Simulation summary

According to r2SCAN, WLuO4 in P-1, No. 2 has a density of 9.48 g/cm³, an energy above competing phases of 92 meV/atom and a cohesive energy of 6.84 eV/atom.
According to r2SCAN, ReLiO4 in F-43m, No. 216 has a density of 2.84 g/cm³, an energy above competing phases of 21 meV/atom and a cohesive energy of 5.39 eV/atom. In experiments on ReLiO4 (P-1), the density is 4.81 g/cm³.
At the r2SCAN level, Co3Fe14Y2 in R-3m, No. 166 shows a density of 7.30 g/cm³, an energy above competing phases of 27 meV/atom, a cohesive energy of 4.68 eV/atom and a states at Fermi level of 0.47 per eV per atom.
At the r2SCAN level, RuLaP in P4/nmm, No. 129 shows a density of 6.69 g/cm³, an energy above competing phases of 104 meV/atom, a cohesive energy of 5.65 eV/atom and a states at Fermi level of 0.17 per eV per atom.
At the r²SCAN+D4 level, 1T-PtS2 in P-3m1 shows a density of 7.58 g/cm³ and an energy above competing phases of -87 meV/atom. When PtS2 (P-3m1) is measured, the density is 7.66 g/cm³ (298 K).
At the r²SCAN+rVV10 level, vacancy-ordered double perovskite Rb2TeCl6 in Fm-3m shows a density of 3.25 g/cm³, an energy above competing phases of -87 meV/atom and a cohesive energy of 2.90 eV/atom. In the lab, it shows a density of 3.146 g/cm³.
At the r²SCAN+rVV10 level, ThY2GeSe3 in Cc, No. 9 shows a density of 7.11 g/cm³, an energy above competing phases of 97 meV/atom and a cohesive energy of 5.65 eV/atom.
According to r²SCAN+rVV10, Ca3Cu2Zn2P4 in P-3m1 has a density of 4.12 g/cm³, an energy above competing phases of 0 meV/atom and a cohesive energy of 3.88 eV/atom.
According to r2SCAN, In5S8 in F-43m, No. 216 has a density of 4.44 g/cm³, an energy above competing phases of 94 meV/atom, a cohesive energy of 3.38 eV/atom and a states at Fermi level of 0.53 per eV per atom.
At the r2SCAN level, CsKBi4 in P63mc shows a density of 7.39 g/cm³, a cohesive energy of 2.10 eV/atom and a states at Fermi level of 0.473 per eV per atom.
At the r2SCAN level, Ni2NbSc2C5 in I4/mmm, No. 139 shows a density of 5.81 g/cm³, an energy above competing phases of 18 meV/atom, a cohesive energy of 6.61 eV/atom and a states at Fermi level of 0.31 per eV per atom.
At the r2SCAN level, Ca2VSbO6 in Cmc21 shows a density of 3.92 g/cm³, an energy above competing phases of -6 meV/atom and a cohesive energy of 5.56 eV/atom.
At the r²SCAN+U+rVV10 level, Mo2Cs3Cl9 in P-3m1, No. 164 shows a density of 3.76 g/cm³ and an energy above competing phases of 28 meV/atom.
At the rev-vdW-DF2 level, GeH2Cl2 in Cmc21 shows a density of 2.22 g/cm³ and an energy above competing phases of 78 meV/atom.
According to PBE, OsCr in P-3m1, No. 164 (non-spin-polarized) has a density of 15.13 g/cm³, a cohesive energy of 6.08 eV/atom and a states at Fermi level of 1.01 per eV per atom.
According to r²SCAN+U+rVV10, Fe3K5Cl12 in Fmm2, No. 42 has a density of 2.40 g/cm³ and an energy above competing phases of 32 meV/atom.
According to PBE, Cu2B2S3 in C2/m has a density of 3.76 g/cm³ and a cohesive energy of 4.37 eV/atom.
According to r2SCAN, Zr2Co2In in P4/mbm (no spin) has a density of 8.20 g/cm³, a cohesive energy of 4.92 eV/atom and a states at Fermi level of 0.81 per eV per atom.
According to r²SCAN+rVV10, β-SeO2 has a density of 4.41 g/cm³, an energy above competing phases of -194 meV/atom and a cohesive energy of 3.55 eV/atom. Measurements on SeO2 (selenolite, P42/mbc) find a density of 4.16 g/cm³ (calculated from X-ray cell).
At the r2SCAN level, TaInO3 in R-3, No. 148 shows a density of 6.48 g/cm³, an energy above competing phases of 68 meV/atom and a cohesive energy of 6.20 eV/atom.
At the PBE level, NiTbSi in Pnma, No. 62 shows a density of 7.87 g/cm³, an energy above competing phases of -22 meV/atom and a states at Fermi level of 0.65 per eV per atom.
At the r2SCAN level, SrTiB2O6 in R-3c, No. 167 shows a density of 3.72 g/cm³, an energy above competing phases of 9 meV/atom and a cohesive energy of 6.64 eV/atom.
According to rVV10, SnBr2 in Pmn21, No. 31 has a density of 4.60 g/cm³. Experimentally, SnBr2 (Pnma) has a density of 4.923 g/cm³.
According to r2SCAN, Ag2CsAs in I41/amd, No. 141 has a density of 5.04 g/cm³ and a cohesive energy of 2.54 eV/atom.
According to r²SCAN+rVV10, PbSO3 in R3m has a density of 6.21 g/cm³, an energy above competing phases of 179 meV/atom and a cohesive energy of 4.31 eV/atom. Experimentally, PbSO3 (scotlandite, monoclinic, P21/m) has a density of 6.4 g/cm³ (calculated from X-ray cell).
At the PBEsol level, WMg3N4 in Pmn21, No. 31 shows a density of 5.06 g/cm³.
At the r²SCAN+U level, ZrFeCl6 in P-31c, No. 163 shows a density of 2.79 g/cm³ and an energy above competing phases of -5 meV/atom.
According to r²SCAN+rVV10, Bi2YO3Cl3 in P21/m, No. 11 has a density of 6.68 g/cm³ and a cohesive energy of 4.62 eV/atom.
According to PBE, CoLaBN in P4/nmm, No. 129 has a density of 7.17 g/cm³, an energy above competing phases of -23 meV/atom, a cohesive energy of 6.12 eV/atom and a states at Fermi level of 0.25 per eV per atom.
At the r2SCAN level, Nb2Zn3Cs2S9 in P1, No. 1 shows a density of 3.32 g/cm³ and an energy above competing phases of 72 meV/atom.
At the r2SCAN level, Heusler ScNi2Sn in Fm-3m shows a density of 7.80 g/cm³, a cohesive energy of 4.68 eV/atom and a states at Fermi level of 0.57 per eV per atom.
At the r2SCAN level, CuSrSi2O6 in P-1, No. 2 shows a density of 3.74 g/cm³, an energy above competing phases of 52 meV/atom and a cohesive energy of 5.85 eV/atom.